Task: estimate the LAK on r2SCAN geometries result for an O atom (neighbours Ga at 1.84 Å (which has 4 O), Ga at 1.86 Å (3 O), Zn at 2.02 Å (4 O); 3.1 Å from the defect) at an O vacancy (charge +1; the missing O was bonded to 2 Ga and 1 Zn; nearest metals Ga at 1.7 Å, Ga at 2.9 Å, Zn at 3.0 Å, Ga at 3.0 Å and Ga at 3.7 Å) in amorphous ternary oxide containing gallium and zinc in a mole ratio of 1 to 1 (remark: a learned potential made the glass; this form is never the stable one in HSE06).
Answer: s contribution to the local spin moment in the PAW sphere 0.008 electrons and atomic p spin population (PAW sphere) 0.056 electrons

Q: What does HSE06 on r2SCAN geometries give for a Ga atom (neighbours O at 1.82, 1.82 and 1.87 Å; nearest metal In at 2.97 Å; 1.96 Å from the defect) with the most spin in its sphere at an O vacancy (charge +1; the missing O was bonded to 2 In and 1 Ga; nearest metals In at 2.0 Å, Ga at 2.0 Å, In at 2.7 Å, Ga at 2.9 Å and Zn at 3.3 Å) in a-InGaZnO4 (low density, 5.53 g/cc) (remark: a learned potential made the glass; this form is never the stable one in HSE06)?
A: The s contribution to the local spin moment in the PAW sphere is 0.048 electrons, the atomic p spin population (PAW sphere) is 0.079 electrons and the d component of the site-projected spin magnetisation (PAW sphere) is 0.014 electrons.